Computed values

When the reaction HfBr3* + F* + SiBr4(g) → HfBr4* + SiFBr3(g) at a top Hf atom (originally bonded to 6 F) on amorphous-state HfOF₂ (A = 1.39 nm² per surface cell) is calculated with rev-vdW-DF2//r2SCAN+rVV10 (remark: not checked against measurements; a state may be metastable; one site of one small amorphous model), the ligand uptake energy (negative = exothermic) is 0.21 eV. When interstitial H near the interface of HfSiO4 on Si(001) (7.6 Å into the amorphous HfSiO4 from interface 2, the lower (001) face of Si against HfSiO4, bonded to 1 O at charge +1, bonded to 1 Si at charge -1) is calculated with hybrid DFT (HSE06) (remark: one site in one model; this method missed its lab check; includes rebonding), the configuration coordinate displacement ΔQ for the +1/-1 transition is 16.6 amu^½ Å. We ran G0W0@ωB97X-D3(BJ)//ωB97X-D3(BJ) on gaseous MoOClI (name: chloroiodooxomolybdenum) (remark: not checked against measurements) and found that its ionization energy of occupied level 7, counted from the highest, degenerate levels grouped is 11.6 eV, its ionization energy of occupied level 8, counted from the highest, degenerate levels grouped is 12.2 eV, its ionization energy of occupied level 9, counted from the highest, degenerate levels grouped is 12.2 eV, its ionization energy of occupied level 10, counted from the highest, degenerate levels grouped is 12.8 eV, its ionization energy of occupied level 11, counted from the highest, degenerate levels grouped is 13.2 eV and its ionization energy of occupied level 12, counted from the highest, degenerate levels grouped is 13.4 eV. We ran r2SCAN molecular dynamics on the Al primary knock-on atom (PKA) in cubic AlSb (F-43m, cubic) (144-atom simulation box at 0 K, individual trajectory at recoil energy 9.95 eV, 4 bonded Sb neighbours, impulse along [0.27 -0.77 1] at 48° to the direction towards one of them, Al atom 4.2 Å forward along the recoil axis and 1.1 Å off it) and found that its number of Al lattice sites left unoccupied is 1, its number of Sb lattice sites left unoccupied is 0.00, its number of displaced atoms remaining (interstitial, off-site or antisite) is 1, its number of atoms that replaced another atom of the same element is 0.00 and its final PKA displacement is 5.2 Å. When the (N_{O}–Ti_{Mg}) defect complex in cubic MgO (Fm-3m, cubic) (charge +2, spin 1/2, about C2v symmetry, nucleus: N with 1 Ti at 2.00 Å and 5 Mg at 2.18 to 2.25 Å, part of the defect and with the most spin) is calculated with r2SCAN on HSE06 geometries (remark: in a test radical the isotropic part was over 25% off the all-electron value), the a_iso(¹⁴N) is 33.3 MHz and the nitrogen-14 anisotropic hyperfine parameter (A∥ − a)/2 is 32.9 MHz. When cleavage fracture on a (111) plane decorated with Be_Ir substitutional defects in cubic Ir (Fm-3m, cubic) (beryllium sheet concentration 3.91/nm², equivalent to 1 in every 4 primitive planar cells, neutral supercell, split at an interlayer distance of 2.22 Å) is calculated with PBEsol on rescaled r2SCAN geometries (remark: not checked against measurements), the Griffith work of fracture after relaxation (both fracture surfaces together) is 5.42 J m-2. We ran rev-vdW-DF2//r2SCAN+rVV10 on initially bare α-Al2O3(1-102), after adsorbing 1.6 HF per nm² (1.22 nm² cell) and found that its E_vac(modified) − E_vac(unmodified), each relative to the potential deep in the slab is 0.55 eV. We ran HSE06 on r2SCAN geometries on an H atom (of a hydroxyl; nearest O at 1.027 and 1.52 Å; its O has Ga at 1.84 Å (which has 4 O), Ga at 1.89 Å (5 O)) at interstitial H (charge +1; as a hydroxyl; nearest metals Ga at 2.3 Å, Ga at 2.5 Å, In at 2.8 Å, Ga at 2.8 Å and In at 3.3 Å) in a-In-Ga-O (cation ratio In:Ga = 1:5) (remark: such values missed their lab check, which had only other elements; a learned potential made the glass; includes a lasting rearrangement of the glass) and found that its quadrupolar coupling C_Q(²H) is 0.139 MHz and its asymmetry parameter η of the electric field gradient tensor is 0.20. We ran hybrid DFT (HSE06) on Be on Al's site next to Sc on Al's site in wurtzite AlN (P63mc) (charge +1, spin 1, about C1 symmetry) and found that its sum of Al atomic spin populations is 0.01 electrons, its sum of Be atomic spin populations is 0.01 electrons, its sum of N atomic spin populations is 1.92 electrons and its sum of Sc atomic spin populations is 0.06 electrons. When chromium diffusion via vacancies in tetragonal Ru₂Al₃ (I4/mmm, tetragonal) (substituting for Ru, as a complex with a vacant Ru site) is calculated with DFT (r2SCAN) (remark: not checked against measurements; an upper bound; activation energies built on it missed their lab check), the barrier to migration parallel to the (001) plane is 3.11 eV, the upper bound on the barrier to 3D long-range migration, Em is 6.78 eV and the energy of the highest solute–vacancy exchange transition state above the lowest-energy solute–vacancy pair is 2.73 eV. When tantalum diffusion via vacancies in cubic AuAl₂ (Fm-3m, cubic) (substituting for Al, as a complex with a vacant Al site) is calculated with RPBE on r2SCAN geometries (remark: the same calculation in r2SCAN missed its lab check), the Q at fixed vacancy concentration is 1.03 eV. When ZrO2 (P21/c) (baddeleyite structure, axes a < b < c, β = 99°, in tension along [001], other stresses relaxed) is calculated with DFT (r2SCAN), the lateral strain ε_lat parallel to [010] at 8.1% axial extension is -2.8 %.